Computed values

Crystal	Symmetry	Case	Functional	Remark	Calculated band gap [eV]
Y4RuPt3	P4/mmm	(110) surface, 9.7 Å film	optPBE-vdW	-	0.0
Y$_2$NiZn	-	thin (110)-oriented layer, ≈10 Å thick, Y → Lu substitution at the outermost Y sites	HSE12	-	0.0
NbW$_5$Mo$_4$	P4/mmm	(110) slab, 8.9 Å slab	HSE06	-	0.0
Bi2Sb2Te3Se3	-	sheet	PBEsol	-	0.4
LaCoPdSb$_2$	P4/nmm	(110) slab, 6.8 Å slab	PBEsol+DMFT	-	0.0
Co$_2$ZrSi$_2$	I4/mmm	-	r2SCAN	-	0.0
TiMoC	R3m	(11$\bar{2}$0) slab, 7.5 Å slab	MS-PBEl	-	0.0
Cs$_2$SrZn$_2$S$_4$	C2/m	(010) slab, 6.1 Å slab	HISS	-	2.0
RuCu$_4$Al$_2$	I4mm	-	rMS-RPBEl	-	0.0
Ca$_2$CuFeO$_3$Se	P4/nmm	(100) slab, 9.5 Å slab	HSE06	doubtful	0.4
Ti$_2$Cu$_3$	I4/mmm	-	HSE06	-	0.0
LaFe	R$\bar{3}$m	(11$\bar{2}$0) slab, 3.9 Å slab	HSE06	-	0.0
WMoS$_3$Se	C2/m	two-dimensional structure, 1 monolayer	HSEsol	-	2.1
MgCu$_2$SiS$_2$Te$_2$	Fmm2	-	r2SCAN	-	1.0
AgAlSiSe4	I-4	-	r2SCAN+D3(BJ)	-	2.3
LaY2In6	P6/mmm	(10-10) surface, 7.4 Å film	LDA	-	0.0